First-principles data

We ran r²SCAN on orthorhombic ZrSnO4 [Cmmm] and found that its λ (r2SCAN, electron doping of 0.05 e/atom) is 0.338, its r2SCAN logarithmically averaged phonon energy ħω_log with 0.05 added electrons per atom is 38.7 meV, its r2SCAN superconducting transition temperature from anisotropic theory with 0.05 added electrons per atom is 0.5 K and its T_c at 0.05 e/atom electron doping (r2SCAN) is 0.5 K.
When rhombohedral Bi2Sn3Se6 [R-3m] is calculated with r²SCAN, the λ (r2SCAN, electron doping of 0.05 e/atom) is 0.43, the r2SCAN logarithmically averaged phonon energy ħω_log with 0.05 added electrons per atom is 6.8 meV, the r2SCAN superconducting transition temperature from anisotropic theory with 0.05 added electrons per atom is 0.4 K and the T_c at 0.05 e/atom electron doping (r2SCAN) is 0.4 K.
When orthorhombic germanium(II) sulfide is calculated with r²SCAN, the λ (r2SCAN, electron doping of 0.05 e/atom) is 0.77, the r2SCAN logarithmically averaged phonon energy ħω_log with 0.05 added electrons per atom is 12.8 meV, the r2SCAN superconducting transition temperature from anisotropic theory with 0.05 added electrons per atom is 6.3 K and the T_c at 0.05 e/atom electron doping (r2SCAN) is 6.1 K.
When trigonal InSiTe3 [P-31m] is calculated with r²SCAN, the λ (r2SCAN, electron doping of 0.05 e/atom) is 0.27, the r2SCAN logarithmically averaged phonon energy ħω_log with 0.05 added electrons per atom is 9.8 meV, the r2SCAN superconducting transition temperature from anisotropic theory with 0.05 added electrons per atom is 0.0 K and the T_c at 0.05 e/atom electron doping (r2SCAN) is 0.0 K.
We ran r²SCAN on orthorhombic ordered Ba0.5Sr0.5Dy2O4 [Pmc2_1] and found that its λ (r2SCAN, electron doping of 0.05 e/atom) is 0.358, its r2SCAN logarithmically averaged phonon energy ħω_log with 0.05 added electrons per atom is 24.4 meV, its r2SCAN superconducting transition temperature from anisotropic theory with 0.05 added electrons per atom is 0.5 K and its T_c at 0.05 e/atom electron doping (r2SCAN) is 0.5 K.
We ran r²SCAN on W3MoS8 [P-6m2] and found that its λ (r2SCAN, electron doping of 0.05 e/atom) is 0.81, its r2SCAN logarithmically averaged phonon energy ħω_log with 0.05 added electrons per atom is 15.4 meV, its r2SCAN superconducting transition temperature from anisotropic theory with 0.05 added electrons per atom is 8.3 K and its T_c at 0.05 e/atom electron doping (r2SCAN) is 8.4 K.
When orthorhombic LiCaSb [Pnma] is calculated with r²SCAN, the λ (r2SCAN, electron doping of 0.05 e/atom) is 0.13, the r2SCAN logarithmically averaged phonon energy ħω_log with 0.05 added electrons per atom is 17.7 meV, the r2SCAN superconducting transition temperature from anisotropic theory with 0.05 added electrons per atom is 0.0 K and the T_c at 0.05 e/atom electron doping (r2SCAN) is 0.0 K.